- otherwise clean Si<sub>0.5</sub>Ge<sub>0.5</sub>(001)-(2×1) coherently strained to Si (−2.0% strain), reaction GaCH3* → Ga* + CH3* (decomposition of an adsorbed fragment; the group's CH3 moves to a surface Ge atom that is two bonds from its site) bridging the two atoms of one dimer (Si and Si), 2.36 nm² cell: r²SCAN+rVV10 (remark: one random arrangement of the alloy; the surface rearranged as it relaxed) C-Ge distance at the transition state (a bond that the reaction forms) 2.49 Å, Ga-C distance at the transition state (a bond that the reaction breaks) 2.16 Å, lower bound on the transition state's imaginary frequency 224 cm-1